Simulation summary

SrCu(OH)₄·H₂O in No. 13
functional: DFT (r2SCAN)
remark: without LO-TO splitting
ω_max(Γ): 3779 cm-1

Bi₂CaO₅ in No. 61
functional: DFT (r2SCAN)
ε_inf: 5.03
phonon contribution to the static permittivity: 11.8
n: 2.24
birefringence δ: 0.109
R (below E_g): 0.147
high-frequency polarizability α_∞: 16.8 Å³ per formula unit